Compound & Symmetry & Case & Functional & Remark & Result \\
\hline
KLiMg3O4 & Cm & - & SevenNet-0+D3(BJ) (machine-learned potential) & - & wavenumber of the lowest-lying optical phonon at the Brillouin zone centre (negative if imaginary) 102.3 cm⁻¹ \\
SNF & P-42$_{1}$c, no. 114 & at 2 GPa & DD-r2SCANH & - & calculated band gap 6.18 eV \\
Ta$_{3}$ZrC$_{4}$ & Pm-3m, no. 221 & - & r²SCAN & - & calculated band gap 0.00 eV \\
Zn$_{2}$MgBeS$_{4}$ & P-42m, no. 111 & -1.5% biaxial strain in the (100) plane & r²SCAN & - & V/N 18.6 Å³/atom \\
Hg3In3As2PSe3 & Cm & +3% biaxial strain in the (010) plane & PET-MAD-S 1.6 (machine-learned potential) & - & wavenumber of the lowest-lying optical phonon at the Brillouin zone centre (negative if imaginary) 29.68 cm⁻¹ \\
TiAg$_{2}$S$_{3}$ & Cc, no. 9 & - & PET-OMAD-S (machine-learned potential) & - & Θ$_{D}$ (elastic) 174.0 K \\
TaPt2 & Immm & - & GGA-PBEsol & - & wavenumber of the lowest-lying optical phonon at the Brillouin zone centre (negative if imaginary) 109.4 cm⁻¹ \\
NaGaSiO4 & I-4 & - & MS1 & doubtful & harmonic average of the effective mass of holes over crystal directions 3.125 m_0 \\
RbGaBrCl2 & P1 & - & HSE & - & calculated band gap 4.75 eV \\
NbLaS$_{4}$ & C2/c, no. 15 & - & GGA-PBEsol & - & avg. 1NN shell distance (S site) 2.396 angstrom \\
Ag$_{2}$AsS$_{3}$ & Imm2, no. 44 & -4.5% biaxial strain in the (100) plane, other dimensions held & GGA-PBEsol & - & E(ε) − E(0) 33.67 meV/atom; average in-plane stress (tensile positive) -6.035 GPa \\
InGa2Al3As4Sb2 & Cm & - & r²SCAN & - & harmonic average of the effective mass of holes over crystal directions 0.193 m_0; Γ-point frequency of the computational cell's topmost phonon branch 357.4 cm⁻¹; ΔE$_{mix}$ vs. Cm In$_{3}$Al$_{3}$As$_{4}$Sb$_{2}$ and Cm Ga$_{3}$Al$_{3}$As$_{4}$Sb$_{2}$ 0.558 meV/atom \\
Li$_{4}$KCs$_{3}$O$_{4}$ & P1, no. 1 & - & SevenNet-l3i5 (machine-learned potential) & - & G$_{H}$ 5.14 GPa; modulus of elasticity (Hill average) 13.87 GPa; ν (Hill average) 0.349; longitudinal wave velocity of the polycrystalline aggregate 2.794 km/s; polycrystalline shear wave velocity 1.345 km/s; Θ$_{D}$ (elastic) 152.3 K \\
Al$_{3}$GaAs$_{3}$Sb & P3m1, no. 156 & -2.4% biaxial strain in the (0001) plane & GGA-PBEsol & - & wavenumber of the lowest-lying optical phonon at the Brillouin zone centre (negative if imaginary) 40.25 cm⁻¹ \\
Cu2HgSnS4 & I-42m & -0.75% biaxial strain in the (001) plane & r²SCAN & - & out-of-plane strain normal to (001) 1.025 % \\
CrB-type YGe & - & +1.2% shear strain between [010] and [100] & SevenNet-0 (machine-learned potential) & - & E(ε) − E(0) 0.267 meV/atom; shear stress 0.316 GPa \\
Al$_{2}$SiSe & I-42d, no. 122 & - & GGA-PBEsol & - & elastic modulus C$_{13}$ 47.81 GPa; elastic modulus C$_{33}$ 95.05 GPa; elastic modulus C$_{44}$ 39.61 GPa; ν (Hill average) 0.288; longitudinal wave velocity of the polycrystalline aggregate 6.043 km/s; polycrystalline shear wave velocity 3.299 km/s \\
PdBaO$_{3}$ & C2/m, no. 12 & - & PBEsol0 & - & calculated band gap 3.91 eV \\
YAuTe$_{2}$ & R3m, no. 160 & on the lattice of AgYTe2 & r2SCAN+D3(BJ) & - & average DOS within approximately ±0.2 eV of the Fermi level 0.046 states/eV per atom \\
Mg2HgZn5Te8 & P3m1 & - & r²SCAN & - & wavenumber of the lowest-lying optical phonon at the Brillouin zone centre (negative if imaginary) 15.38 cm⁻¹ \\
IrCr$_{3}$N & Pm-3m, no. 221 & - & PBEsol+DMFT & - & calculated band gap 0.00 eV \\
SnInAgMg & P3m1, no. 156 & - & r²SCAN & - & ab-plane electron-phonon resistivity at 300 K 20.27 uOhm cm; c-axis electron-phonon resistivity at 300 K 23.25 uOhm cm; electron-phonon mass enhancement parameter λ 0.567; average distance an electron travels between collisions at 300 K 8.805 nm \\
IrHf$_{2}$ & I4/mcm, no. 140 & - & PET-MAD-S 1.6 (machine-learned potential) & - & V/N 19.6 Å³/atom \\
SrScPd2Al & I-4m2 & - & GGA-PBEsol & - & electron-phonon resistivity at 300 K 27.4 uOhm cm \\